DFT results

compound; system; theory; result
single gas-phase pair of neutral As and Hf atoms; lowest unrestricted SCF solution located; scalar-relativistic r2SCAN; "⟨S²⟩ at 0.8 Å 0.75; ⟨S²⟩ at 0.9 Å 3.76; ⟨S²⟩ at 1 Å 3.76; ⟨S²⟩ at 1.1 Å 3.76; ⟨S²⟩ at 1.2 Å 3.76; ⟨S²⟩ at 1.3 Å 1.07"
single gas-phase pair of neutral C and Sc atoms; lowest unrestricted SCF solution located; scalar-relativistic r2SCAN; "⟨S²⟩ at 0.1 Å 3.75; ⟨S²⟩ at 0.125 Å 3.75; ⟨S²⟩ at 0.15 Å 1.49; ⟨S²⟩ at 0.2 Å 3.75; ⟨S²⟩ at 0.25 Å 0.75; ⟨S²⟩ at 0.3 Å 0.75"
an isolated pair of neutral Zn and Br atoms; lowest electronic state found, spin-unrestricted; scalar-relativistic r2SCAN; "⟨S²⟩ at 0.6 Å 0.75; ⟨S²⟩ at 0.7 Å 0.76; ⟨S²⟩ at 0.8 Å 0.75; ⟨S²⟩ at 0.9 Å 0.75; ⟨S²⟩ at 1 Å 0.75; ⟨S²⟩ at 1.1 Å 0.75"
single gas-phase pair of neutral K and Sc atoms; lowest unrestricted SCF solution located; scalar-relativistic r2SCAN; "⟨S²⟩ at 0.2 Å 2.03; ⟨S²⟩ at 0.25 Å 2.00; ⟨S²⟩ at 0.3 Å 0.00; ⟨S²⟩ at 0.35 Å 0.00; ⟨S²⟩ at 0.4 Å 2.00; ⟨S²⟩ at 0.45 Å 2.00"
an isolated pair of neutral Br and Kr atoms; lowest electronic state found, spin-unrestricted; scalar-relativistic r2SCAN; "⟨S²⟩ at 2.2 Å 0.75; ⟨S²⟩ at 2.4 Å 0.75; ⟨S²⟩ at 2.6 Å 0.75; ⟨S²⟩ at 2.8 Å 0.75; ⟨S²⟩ at 3 Å 0.75"
single gas-phase pair of neutral Hg and Pb atoms; lowest unrestricted SCF solution located; scalar-relativistic r2SCAN; "⟨S²⟩ at 0.45 Å 0.00; ⟨S²⟩ at 0.5 Å 0.00; ⟨S²⟩ at 0.6 Å 3.01; ⟨S²⟩ at 0.7 Å 0.00; ⟨S²⟩ at 0.8 Å 0.00; ⟨S²⟩ at 0.9 Å 0.00"
an isolated pair of neutral Rb and Cd atoms; lowest electronic state found, spin-unrestricted; scalar-relativistic r2SCAN; "⟨S²⟩ at 0.7 Å 3.76; ⟨S²⟩ at 0.8 Å 0.77; ⟨S²⟩ at 0.9 Å 0.76; ⟨S²⟩ at 1 Å 0.76; ⟨S²⟩ at 1.1 Å 0.76; ⟨S²⟩ at 1.2 Å 0.76"
single gas-phase pair of neutral B and Ba atoms; lowest unrestricted SCF solution located; scalar-relativistic r2SCAN; "⟨S²⟩ at 1 Å 0.76; ⟨S²⟩ at 1.1 Å 0.76; ⟨S²⟩ at 1.2 Å 0.76; ⟨S²⟩ at 1.3 Å 0.77; ⟨S²⟩ at 1.4 Å 0.77; ⟨S²⟩ at 1.5 Å 0.77"
single gas-phase pair of neutral Ar and Se atoms; lowest unrestricted SCF solution located; scalar-relativistic r2SCAN; "⟨S²⟩ at 3 Å 2.01; ⟨S²⟩ at 3.25 Å 2.01"
single gas-phase pair of neutral Cu and Sr atoms; lowest unrestricted SCF solution located; scalar-relativistic r2SCAN; "⟨S²⟩ at 0.25 Å 0.75; ⟨S²⟩ at 0.3 Å 0.76; ⟨S²⟩ at 0.35 Å 0.76; ⟨S²⟩ at 0.4 Å 0.76; ⟨S²⟩ at 0.45 Å 0.75; ⟨S²⟩ at 0.5 Å 0.75"
single gas-phase pair of neutral B and Au atoms; lowest unrestricted SCF solution located; scalar-relativistic r2SCAN; "⟨S²⟩ at 1.1 Å 0.00; ⟨S²⟩ at 1.2 Å 0.00; ⟨S²⟩ at 1.3 Å 0.00; ⟨S²⟩ at 1.4 Å 0.00; ⟨S²⟩ at 1.5 Å 0.00; ⟨S²⟩ at 1.6 Å 0.00"
an isolated pair of neutral V and Ru atoms; lowest electronic state found, spin-unrestricted; scalar-relativistic r2SCAN; "⟨S²⟩ at 1.2 Å 0.83; ⟨S²⟩ at 1.3 Å 0.77; ⟨S²⟩ at 1.4 Å 0.95; ⟨S²⟩ at 1.5 Å 0.91; ⟨S²⟩ at 1.6 Å 0.87; ⟨S²⟩ at 1.8 Å 1.08"